Calculated properties

Crystal & Symmetry & Functional & Bulk modulus [GPa] \\
\hline
As$_{3}$Cd$_{3}$Cu$_{9}$S$_{13}$Sn & #146 & r2SCAN & 65 \\
CoCuSn$_{2}$Ti$_{2}$ & #115 & r2SCAN & 129 \\